Calculated properties

CuTa3O8 [C2/c], N on O's site / r2SCAN, against HSE06's band edges / dopant acceptor level above the VBM: 0.33 eV / deepest defect transition level, from the nearer of the VBM and CBM: 0.33 eV
Be$_3$Te$_2$I$_2$ [I-42d], Li$_{\mathrm{Be}}$ / a hydrogen-like model (on r2SCAN+rVV10's band mass) (remark: a hydrogen-like estimate) / dopant acceptor level above the VBM: 0.18 eV / deepest defect transition level, from the nearer of the VBM and CBM: 0.18 eV
BPSe2S2 [C2], Be on B's site / r2SCAN+rVV10, against HSE06's band edges / dopant acceptor level above the VBM: 0.52 eV / deepest defect transition level, from the nearer of the VBM and CBM: 0.52 eV